Calculated properties

Crystal & Case & Functional & Remark & Lower bound for the base-10 logarithm of the ratio of uptake rates on clean, unterminated Ge versus Al2O3 at 400 °C & Lower bound for the base-10 logarithm of the ratio of uptake rates on clean, unterminated Ge versus Al2O3 at 500 °C & Lower bound for the base-10 logarithm of the ratio of uptake rates on clean, unterminated Ge versus Al2O3 at 600 °C & Upper-bound log10 relative uptake rate on clean, unpassivated Ge with respect to Al2O3 at 400 °C & Upper-bound log10 relative uptake rate on clean, unpassivated Ge with respect to Al2O3 at 500 °C & Upper-bound log10 relative uptake rate on clean, unpassivated Ge with respect to Al2O3 at 600 °C \\
\hline
bare Ge(100), with buckled dimers (p(2×2)) versus amorphous Al2O3 with 7.2 OH per nm² & initial uptake of SiH2Cl2 with no inhibitor, precursor at 10 Pa & transition-state theory on rev-vdW-DF2//r2SCAN+rVV10 (no better than guessing on published processes) & this method missed its lab check on sticking probabilities; first steps on ideal surfaces, not a film's selectivity; one patch of a glass that a learned potential made; the limits are for a further step that takes 1 s or no time; the slab has a lower form; this approach missed its lab check on selectivity; uptake on Al2O3 may be too high & -6.5 & -7.2 & -7.6 & -3.6 & -3.1 & -2.7 \\